Calculated properties

Co1 Ir1 [No. 123] was studied in r²SCAN (remark: doubtful: the cell and its end members may not have kept one structure), where its energy of mixing from Ir and Co in the Fm-3m structure equals 94.40 meV/atom. Au1 Sn2(111) [No. 225] (7.7 Å thick film) was studied in LDA (remark: doubtful), where its density of states within about 0.2 eV of the Fermi level equals 0.431 states/eV per atom. Within PBE, Mg1 O2 Pb1(100) [No. 129] (9.6 Å thick film) is found to have an ionization potential of 4.96 eV. Within PET-OMat-S+D3(BJ) (machine-learned potential), the (11-20) surface of GaAlInN3 [P3m1] (6.1 Å film) is found to have a surface energy of 2.01 J/m². A B-on-Si substitution (BSi) (site 2 of 3) in C5 Si3 W2 [No. 160] (1 of 12 replaced) was studied in PBEsol, where its substitution energy equals 1.41 eV. Within r²SCAN, a neutral Hf-site vacancy (VHf) (site 2 of 2) in ordered Hf0.8Zr0.2C [No. 12] (30-atom supercell, elemental reference states) is found to have a defect formation energy of 9.73 eV. Br4 Nb2 S1 Se3 [No. 8] was studied in rev-vdW-DF2, where its hole mass (harmonic mean over directions) equals 1.598 m_e. Within PBEsol, the neutral B interstitial (B_i) in Mo1 N3 W2 [No. 187] (biaxially strained by +2% in the (0001) plane, cell of 24 atoms) is found to have a density of states within about 0.4 eV of the Fermi level of 0.393 states/eV per atom. Within PBEsol, Li1 Sb1 Sn1(100) [No. 36] (6.4 Å thick film) is found to have an ionization potential of 3.97 eV. ordered Zn0.75Cd0.25Ge0.5Si0.5O3 [No. 1] was studied in r²SCAN, where its energy of formation equals -1.95 eV per atom. A (110) thin film of Co1 Fe1 (t ≈ 12 Å, outermost Fe atoms replaced with Ti) was studied in PBEsol, where its net moment equals 1.40 μB per atom. Within HSE06, Ga2AlB2N5 [Imm2] is found to have a calculated widest gap near the Fermi level of 4.144 eV and a calculated gap between filled and empty levels of 4.144 eV.